Task: estimate the HSE result for a defect pair of a native oxygen interstitial and a hydrogen interstitial defect (O_i–H_i) in bixbyite indium oxide (charge 0, spin 1/2, about C1 symmetry, nucleus: In with 6 O at 2.13 to 2.21 Å, 2.13 Å from the atom with the most spin) (remark: this charge is never the stable one).
Answer: e²Qq/h of ¹¹⁵In 226 MHz, asymmetry of the EFG tensor 0.25, spin density integrated over the atom's Voronoi cell -0.007 electrons, PAW-sphere s spin population of the atom -0.005 electrons and local p-channel spin population (PAW-sphere projection) -0.006 electrons